DFT results

Q: What does HSE06 (partly with r2SCAN force constants) + T-matrix and Boltzmann transport give for potassium substituting for silicon in 4H-silicon carbide (4H polytype, quasi-cubic (k) Si site, charge +1, 2 unpaired electrons, no free-carrier scattering, 1e20 defects/cm³, averaged over directions) (remark: the same calculation in r2SCAN missed its lab check on dopants that give free carriers; the defect's scattering is probably a little low; leaves out scattering by the defect's spin or reorientation; from a small supercell, whose images affect the defect strongly)?
A: The lattice thermal conductivity at 200 K is 261 W/(m K), the lattice thermal conductivity at 400 K is 128 W/(m K) and the lattice thermal conductivity at 600 K is 90.3 W/(m K).